DFT results

At the r2SCAN+rVV10 level, imidazole adsorbed on clean (100)-oriented TiN surface (1.16 nm² cell) (remark: its electronic state is in doubt) shows a shortest distance from the molecule's N to the surface's Ti of 2.24 Å and a net Bader charge of the adsorbed molecule of -0.01 e. At the r2SCAN+rVV10 level, (dimethylamino)trimethylsilane adsorbed on clean (001) surface of C54-TiSi2 (1.57 nm² cell) (remark: includes a rearrangement of the surface; the slab has a lower form) shows a shortest distance from the molecule's N to the surface's Ti of 2.43 Å, a maximum adsorption-induced Si–N bond stretching in the molecule of 5 % and a net Bader charge of the adsorbed molecule of -0.08 e.